Computed values

| formula | case | method | remark | result |
|---|---|---|---|---|
| bilayer of α-In2Se3-type Ga2S3 (fourfold side down) in AbBcA CaAbC stacking | stacking listed bottom to top, anions in uppercase | HSE06-D3(BJ) on r2SCAN+rVV10 geometries | not checked against measurements | electrostatic potential step (vacuum above minus below) -3314.9 mV |
| 4-layer stack of BN in Ab Ca Ac Cb stacking | stacking listed bottom to top, anions in uppercase | HSE06-D3(BJ) on r2SCAN+rVV10 geometries | not checked against measurements | electrostatic potential step (vacuum above minus below) 0.0 mV; out-of-plane 2D polarization (positive upward) 0.000 pC/m |
| bilayer of α-In2Se3 (fourfold side down) in AbBcA AbBcA stacking | stacking listed bottom to top, anions in uppercase | rev-vdW-DF2 | not checked against measurements; rough, as the gap is nearly or fully closed; a layer's own planes slip at some shifts, so it may keep its form only by symmetry | electrostatic potential step (vacuum above minus below) -1844.4 mV |
| 4-layer stack of InSe in AbbA BccB CbbC AccA stacking | stacking listed bottom to top, anions in uppercase | HSE06-D3(BJ) on r2SCAN+rVV10 geometries | not checked against measurements | electrostatic potential step (vacuum above minus below) 0.0 mV; out-of-plane 2D polarization (positive upward) 0.000 pC/m |